Calculated properties

DFT (r2SCAN) predicts that the (114) surface of Y5Ag2Bi [I4/mcm] has a surface energy of 1.04 J/m2.
r2SCAN+rVV10 predicts that a (10-10)-oriented hexagonal Ta3AlC2 surface [P6_3/mmc] has a surface energy of 2.60 J/m2.
r2SCAN+rVV10 gives a (100)-oriented cubic HfZn surface [Pm-3m] a surface energy of 2.34 J/m2.
DFT (r2SCAN) predicts that a (31-2)-oriented monoclinic Ca2ZrO4 surface [C2/m] has a surface energy of 0.78 J/m2.